Computed values

At the r²SCAN level, InMg₂PN₄ (Pmn2₁, orthorhombic) shows an energy of formation of -0.86 eV/atom.

At the r2SCAN+rVV10 level, H₅O₇InP₂ (P6₃mc, hexagonal) shows an energy of formation of -1.53 eV/atom.

At the r²SCAN level, BaSi₇N₁₀ (Pc, monoclinic) shows an energy of formation of -1.34 eV/atom.

At the r²SCAN level, K₄B₂O₅ (C2/c, monoclinic) shows an energy of formation of -2.24 eV/atom.

According to r²SCAN, GaZn₃AgS₅ (P1, triclinic) has an energy of formation of -0.83 eV/atom.

At the r²SCAN level, Sn₄TiO₁₀ (P1̄, triclinic) shows an energy of formation of -2.14 eV/atom.

At the r²SCAN level, InAsO₄ (Pnma, orthorhombic) shows an energy of formation of -1.59 eV/atom. When InAsO4 (phase not stated) is measured, the formation enthalpy is -1.69 eV/atom (298 K).

According to r2SCAN+rVV10, Ti₃Pb₂O₈ (C2/m, monoclinic) has an energy of formation of -2.74 eV/atom.

At the r²SCAN level, chalcopyrite ZnSiN₂ shows an energy of formation of -0.96 eV/atom.

According to r²SCAN, CoCaOS (P6₃mc, hexagonal) has an energy of formation of -1.87 eV/atom.

According to r²SCAN, VScO₄ (Cmcm, orthorhombic) has an energy of formation of -3.12 eV/atom.

At the r²SCAN level, Al₂Sr₂GeO₇ (P2₁, monoclinic) shows an energy of formation of -3.02 eV/atom.